La2Fe2CoPtB4 (C222) was studied in r2SCAN+SOC, where its density of states within about 0.2 eV of the Fermi energy equals 0.456 states/eV per atom.

chromium diboride (CrB2) (R-3m) was studied in OFR2, where its density of states within about 0.2 eV of the Fermi energy equals 0.396 states/eV per atom.

Within DFT (r2SCAN), PdIn2F5 (P4/mmm) is found to have a density of states within about 0.2 eV of the Fermi energy of 0.067 states/eV per atom.

Sr2PdLiAs2 (P-6m2) (ε = +1% along [010], all other strain components zero) was studied in DFT (r2SCAN), where its density of states within about 0.2 eV of the Fermi energy equals 0.482 states/eV per atom, its energy relative to the unstrained structure equals 0.840 meV atom⁻¹ and its longitudinal stress in uniaxial tension (+) or compression (−) equals 1.226 GPa.

Within vdW-DF, ordered Cd0.4Zn0.6S0.6Se0.4 (R-3m) is found to have a density of states within about 0.2 eV of the Fermi energy of 0.170 states/eV per atom.

ordered Cd0.75Mg0.25S0.75Se0.25 (P4/mmm) was studied in WC, where its density of states within about 0.2 eV of the Fermi energy equals 0.116 states/eV per atom.

Within DFT-PBEsol, Ir2NbGe2 (I4/mmm) (on the lattice of Co2NbGe2) is found to have a density of states within about 0.2 eV of the Fermi energy of 0.444 states/eV per atom.

Hf2Ni2Au (P4/mbm) ((100) in-plane biaxial strain of -1%) was studied in SG4, where its density of states within about 0.2 eV of the Fermi energy equals 0.516 states/eV per atom, its energy relative to the unstrained structure equals 2.906 meV atom⁻¹ and its average of the two in-plane principal stresses (tension taken as positive) equals -3.019 GPa.

CoZn6Pd (P4/mmm) was studied in SCAN, where its density of states within about 0.2 eV of the Fermi energy equals 0.483 states/eV per atom.

Within DFT-PBEsol, Pd3Cu2In2 (R-3m) ((0001) in-plane biaxial strain of -0.5%) is found to have a density of states within about 0.2 eV of the Fermi energy of 0.356 states/eV per atom, an energy relative to the unstrained structure of 0.724 meV atom⁻¹ and an average of the two in-plane principal stresses (tension taken as positive) of -1.520 GPa.

Within DFT (r2SCAN), Zr4SnC2Sb (P-6m2) (under 9 GPa pressure) is found to have a density of states within about 0.2 eV of the Fermi energy of 0.438 states/eV per atom.

Within DFT-PBEsol, In5Au2SnSb (Imm2) is found to have a density of states within about 0.2 eV of the Fermi energy of 0.414 states/eV per atom.

Sc2AuIn (P4/mmm) was studied in optB88-vdW, where its density of states within about 0.2 eV of the Fermi energy equals 0.778 states/eV per atom and its average Fermi velocity equals 3.397 10⁵ m/s.

Pd6Pt (C2/m) was studied in DFT-PBEsol, where its density of states within about 0.2 eV of the Fermi energy equals 2.067 states/eV per atom, its VRH shear modulus G equals 57.28 GPa, its VRH-averaged elastic modulus E equals 157.9 GPa, its Voigt-Reuss-Hill Poisson ratio ν_VRH equals 0.379, its isotropic aggregate VP equals 4.654 km/s and its polycrystalline transverse sound velocity equals 2.056 km/s.

InPbSb (P63mc) ((0001) in-plane biaxial strain of +3%) was studied in hybrid DFT (HSE06) (remark: doubtful), where its density of states within about 0.2 eV of the Fermi energy equals 0.287 states/eV per atom.

Within vdW-DF3-opt1, Ta2Au3 (I4/mmm) (+2% uniaxial strain along [100]) is found to have a density of states within about 0.2 eV of the Fermi energy of 0.631 states/eV per atom.